MACE-MPA-0 (machine-learned potential) predicts that HfRuSi [P-6m2] has a volume of 16.0 Å³/atom. PET-MAD-S 1.6 (machine-learned potential) gives ordered HfAuIn0.5Ga0.5 [No. 160] (superlattice with a 1 + 1 repeat) a volume of 21.1 Å³/atom. HSE predicts that Pd3Cd [No. 194] has a volume of 16.0 Å³/atom. HSE predicts that CaMgSn2O6 [No. 12] (superlattice with a 2 + 2 repeat) has a volume of 11.5 Å³/atom.